At the HSE06 on r²SCAN geometries level, an O atom (bonded to 2 In and 1 Ga; 3.87 Å from the defect) at interstitial H (charge -1; as a hydroxyl; nearest metals Zn at 2.3 Å, Zn at 2.5 Å, In at 2.6 Å, In at 2.6 Å and Ga at 3.0 Å) in non-crystalline InGaZnO₄ formed by cooling at 3 kelvin per picosecond (remark: such values missed their lab check; a learned potential made the glass; it may ionize in a larger cell; metals trap two of the electrons, and in HSE06 such forms are almost never as stable as charge +1) shows a ¹⁷O quadrupolar coupling constant C_Q of 5.82 MHz.